First-principles data

ordered Hf0.5Zr0.5O2 (Pc), oxygen-site vacancy (V_O), on the O sublattice with 2 Hf and 2 Zr neighbours, average bond length 2.19 Å, total magnetization 0 μB for q = 0 and 1 μB for q = -1, in a metastable structure at q = 0
functional: DD-r²SCAN
remark: the host also self-traps holes; such values missed their lab check
vertical PL energy, valence band hole captured by the defect at q = -1: 4.58 eV
Franck-Condon photoionization energy for hole release from charge 0: 6.23 eV

cyclo[CH2CH2CH2CHCH] adsorbed on Ir(211)
functional: r²SCAN+rVV10//rev-vdW-DF2
remark: the same calculation in rev-vdW-DF2 missed its lab check
ΔE_ads (negative for stable adsorption): -2.58 eV
ΔEf [CH4(g)/H2(g) reference]: 2.84 eV